Formula & Space group & System & Functional & Calculated band gap [eV] \\
\hline
Zn0.857Ge0.143Te & F-43m & random alloy & HSE & 1.8 \\
Ti0.938Ir0.062O2 & Pbca & random alloy & HSE & 1.7 \\
Ge0.738Ti0.262O2 & P42/mnm, tetragonal & configurationally random alloy & HSE & 3.5 \\
Sr3CuPtO6 & C2/c, monoclinic & - & r²SCAN & 1.4 \\
Cd2SnSiP4 & I-4, tetragonal & - & r²SCAN & 1.6 \\
ZnS0.923O0.077 & F-43m, cubic & configurationally random alloy & HSE & 2.9 \\
Sb2TeSe2 & R3m & - & r2SCAN+rVV10 & 0.6 \\
Cd0.75Zn0.25S & P63mc & random alloy & HSE & 2.4 \\